formula	space group	system	theory	remark	result
As2Se3 glass	-	reaction As-As + H2O → As-OH + H-As of one molecule with one As-As bond, at one 2.57 Å bond picked as typical, with the attacked As bonded to 2 Se and 1 As, and the leaving As to 2 Se and 1 As at angles of 96° and 97° to the bond	rev-vdW-DF2 on r2SCAN+rVV10 geometries	barely checked against measurements; a learned potential made the glass; probably about 0.2 eV too low, to judge by coupled cluster on molecules; the highest of 2 saddles; a higher saddle may lie on the way	transition-state energy relative to the gas-phase molecule and pristine glass 1.82 eV; ΔE‡ relative to the molecule's lowest minimum beside the bond 2.02 eV
gas-phase reaction [GaCl2(NMe2)]2 → 2 GaCl2(NMe2)	-	-	a collision-limit estimate on ωB97M-V//PBE0-D3(BJ)	not checked against measurements	maximum possible log10 k∞ at 200 °C, k∞ in s⁻¹ -5.6; maximum possible log10 k∞ at 300 °C, k∞ in s⁻¹ -1.0; maximum possible log10 k∞ at 400 °C, k∞ in s⁻¹ 2.1
the reaction CH3CH* → CH2CH* + H* on Si-terminated Mo5Si3(110)	-	-	rev-vdW-DF2	-	TS C···H distance (bond cleavage) 1.53 Å; modulus of the imaginary harmonic frequency of the transition structure on a rigid slab 991 cm⁻¹; net adsorbate charge at the transition state from Bader analysis -1.51 e; zero-point energy correction to the forward activation energy -0.16 eV
hydrogen-passivated Si0.5Ge0.5(100)-2×1 surface with a single H bonded to every dimer atom	-	etch step H2O2(g) → H2O (near the surface, with no covalent bond to it) + O (on the site's neighbour Si and a further Ge), with the surface's Si-Ge parted (the first reaction of H2O2 near the Si-Si back bond of (*Ge)(*GeH)(*Si)SiH), at a site with one Si that starts bonded to Si at 2.36, Si at 2.36, Si at 2.39 and Ge at 2.41 Å, 1.22 nm² cell	rev-vdW-DF2//r2SCAN+rVV10	r2SCAN+rVV10 missed its lab check on barriers; another bond may react more easily; one random arrangement of the alloy	activation barrier relative to the adsorbed reactants 0.52 eV; transition-state energy relative to the separated reactants 0.24 eV; ΔE‡_rev 4.18 eV; effective activation energy Ea,eff (greatest rise from any state to any later state) 0.52 eV
cluster of 2 ruthenium atoms on the (101) face of α-cristobalite SiO2 bearing 4.9 silicon-hydrogen bonds per square nanometer	-	minimum-energy geometry found, adsorbate–surface reaction allowed	r2SCAN+rVV10	it reacts with the surface, and a lower structure may well be missing	closest Ru···Ru contact within the cluster 2.24 Å; nearest-neighbour distance to surface H 1.57 Å; net atomic charge summed over the cluster, Bader method -0.18 e; cluster-projected net spin moment, Hirshfeld scheme 1.9 μB; E_adh, frozen free-cluster reference (positive = bound) 3.94 eV
Li + Te system (two neutral atoms in free space)	-	state: lowest found, energy reference: free atoms	scalar-relativistic r2SCAN	not checked against measurements	interatomic potential energy U(r) at r = 1.4 Å 7.501 eV; interatomic potential energy U(r) at r = 1.5 Å 4.682 eV; interatomic potential energy U(r) at r = 1.6 Å 2.616 eV; interatomic potential energy U(r) at r = 1.8 Å 0.038 eV; interatomic potential energy U(r) at r = 2 Å -1.546 eV
LaCu2Si2	I4/mmm	cell and coordinates from the r²SCAN meta-GGA	r2SCAN + SOC + Boltzmann transport with a constant mean free path	not checked against measurements	Δρ⊥/ρ0 (orbital, averaged over three axes, Bλ = 100 T·nm) 0.76 %; Δρ⊥/ρ0 (orbital, averaged over three axes, Bλ = 1000 T·nm) 24 %; orbital Δρ/ρ (B ∥ I, three-axis average, Bℓ = 100 T nm) 0.54 %; orbital Δρ/ρ (B ∥ I, three-axis average, Bℓ = 1000 T nm) 20 %
amorphous SiC:H dielectric whose H atomic fraction is 42% (represented by Si40C44H60)	-	reaction Si-Si + HF → Si-F + H-Si of one molecule with one Si-Si bond, 3 typical bonds, averaged	r2SCAN+rVV10	barely checked against measurements; the glass is a bond-switching model; probably about 0.2 eV too low, to judge by coupled cluster on molecules; many such bonds gave no path; at some sites the attacked bond doesn't fully break	transition-state energy relative to the gas-phase molecule and pristine glass 1.61 eV; ΔE‡ relative to the molecule's lowest minimum beside the bond 2.07 eV
gas-phase dissociative electron attachment e⁻ + AlBr3(OMe2) → AlBr3⁻ + Me2O	-	-	CCSD(T)//ωB97X-D3(BJ)	not checked against measurements	0 K thermochemical limit for the reaction -0.14 eV
atomic O coadsorbed with acetylacetonate on Rh(111) (acac preadsorbed at 1.9 per nm²)	-	1.57 nm² cell, acac: acetylacetonate	optB88-vdW//rev-vdW-DF2	the same calculation in rev-vdW-DF2 missed its lab check on clean surfaces; the clean surface's cell may differ in width	adsorption energy difference from the bare surface (positive if weaker) 0.05 eV
nickel at the Σ19 (116)[1-10] symmetric tilt boundary of body-centered cubic Mo	-	preferred segregation site, areal solute density 1/0.61 nm⁻²	r2SCAN	-	shortest Ni–Mo interatomic distance involving the solute 2.47 Å; QTAIM charge of the Ni solute -0.76 e; site volume of the Ni solute from Voronoi tessellation 13.6 Å3
O vacancy with added S near the amorphous Al2O3/amorphous InGaZnO4 interface	-	within non-crystalline InGaZnO4, 0.7 Å from interface no. 2	HISS	one site in one model; a lower structure may be missing; not checked against measurements	energy gain on capture of a free S atom (positive if bound), Fermi level at the a-InGaZnO4 conduction band minimum 4.63 eV
a-Al2O3 with a surface OH coverage of 7.2 per nm²	-	inhibitor layer of tris(dimethylamino)(methyl)silane (bound by SiMe(NMe2)3 + H* → SiC5H15N2* + C2H7N), supercell area of 1.11 nm²	r2SCAN+rVV10	this method missed its lab check on layers' densities and losses; one patch of a glass that a learned potential made; the full layer is bonded otherwise than a lone molecule; the slab has a lower form	saturation uptake per unit area, until sites run out or further molecules gain over 0.7 eV less than the first 1.8 molecules per nm²
Co + Cs system (two neutral atoms in free space)	-	state: lowest found, energy reference: free atoms	scalar-relativistic Hartree-Fock	not checked against measurements	interatomic potential energy U(r) at r = 1.3 Å 46.37 eV; interatomic potential energy U(r) at r = 1.4 Å 32.37 eV; interatomic potential energy U(r) at r = 1.5 Å 22.76 eV; interatomic potential energy U(r) at r = 1.6 Å 16.54 eV; interatomic potential energy U(r) at r = 1.8 Å 9.620 eV; interatomic potential energy U(r) at r = 2 Å 6.003 eV
monoclinic (P21/c) Hf0.5Zr0.5O2 with Ba on 6.25% of the cation sites and compensating vacancies on 3.12% of the O sites	-	clamped to the polar phase's (001) plane at +2% biaxial strain, in its own lowest orientation, one quasi-random Hf15Zr15Ba2O62 cell	r2SCAN+rVV10	-	Born effective charge Z* of Ba (average) 2.89 e; Born effective charge Z* of Hf (average) 5.16 e; Born effective charge Z* of Zr (average) 5.21 e; Born effective charge Z* of O (average) -2.60 e
a-InGaZnO4 at a low density of 5.53 g/cm³	-	O atom (bonded to 2 In and 2 Zn at 2.04 to 2.22 Å), pristine structure from quench run 2	HSE06 on r2SCAN geometries	such values missed their lab check; a learned potential made the glass; the sign means little, as η is near 1	¹⁷O quadrupolar coupling constant C_Q -3.04 MHz
H interstitial in amorphous In-Ga-O (In:Ga = 2:1)	-	realization no. 4 of the 180-atom cell, electron chemical potential at the CBM, atomic reference ½H2	HSE06 (relaxed in HSE06)	a learned potential made the glass; the activation energy is too high, to judge by measurements	E_form,min + E_mig (long-range), charge +1 0.11 eV
conversion of adsorbed AlH(CH3)2F and adsorbed TaF4 into adsorbed Al(CH3)2F and adsorbed TaHF4 on Al-terminated Al3Ta(110)	-	-	harmonic transition-state theory on r2SCAN+rVV10//rev-vdW-DF2	the same calculation in rev-vdW-DF2 missed its lab check on barriers; no saddle, as the path falls straight to the products	log10(kf/s⁻¹) at 200 °C, per site at unit coverages 9.6; log10(kf/s⁻¹) at 300 °C, per site at unit coverages 10.0; log10(kf/s⁻¹) at 400 °C, per site at unit coverages 10.2; log10 kb (s⁻¹ per site, unit coverages) at 300 °C 9.8
an extra Al atom in amorphous Al2O3	-	Fermi level at mid-gap	PBEsol on r2SCAN geometries	not checked against measurements; a learned potential made the glass; this method may prefer other sites	ground-state charge state 3 e
SiPh(OMe)3 adsorbed on Si(100)-(2×1), with one Cl on each dimer atom	-	molecular adsorption, coverage 0.42 nm⁻²	r2SCAN+rVV10	not checked against measurements	E_slab+ads − E_slab − E_ads,free -0.56 eV
LuRuGe	Pnma	r2SCAN structure, axes b < a < c	LAK + Boltzmann transport with a constant mean free path	not checked against measurements	Δρ⊥/ρ0 (orbital, averaged over three axes, Bλ = 100 T·nm) 1.5 %; Δρ⊥/ρ0 (orbital, averaged over three axes, Bλ = 1000 T·nm) 44 %; orbital Δρ/ρ (B ∥ I, three-axis average, Bℓ = 100 T nm) 0.85 %; orbital Δρ/ρ (B ∥ I, three-axis average, Bℓ = 1000 T nm) 17 %
amorphous TiO2 with 4.1 OH per nm²	-	reaction [C2H5O]* + MoO2Cl2 → Cl* + [C2H5O]MoO2Cl at a full inhibitor layer of ethanol (bound by EtOH + OH* → C2H5O* + H2O; 4.1 per nm²), less one molecule per cell,, 1.46 nm² cell, gas at 10 Pa	transition-state theory on ωB97M-V//r2SCAN+rVV10	not checked against measurements; no saddle was found; one patch of a glass that a learned potential made; the products lie above the transition state; with estimated vibrations	decadic logarithm of the reaction probability per incident molecule at 400 °C -0.1
gaseous tetrakis(ethylmethylamido)hafnium (Hf(NEtMe)4)	-	Hf atom (bonded to 4 N), isolated molecule	HSE06 ΔSCF on r2SCAN+rVV10 geometries	its lab check passed, but lacked some of these elements; less sure for a transition metal in a compound	ΔBE(Hf 4f7/2) vs. gas-phase HfCl4 (reference Hf bonded to 4 Cl) -4.14 eV
Cu(111) (clean surface)	-	C atom (bonded to 3 H and In; one of 3 alike) of intact adsorbed InMe3, surface coverage 1.14 nm⁻²	r2SCAN on r2SCAN+rVV10 geometries	at best metastable, as a reacted form is lower	ground-state Bader charge of C -0.43 e; Bader charge on C in the core-hole state, including the charge of the hole -1.22 e; increase in the adsorbate's Bader electron population with the core hole (an overestimate of the charge transfer) 0.47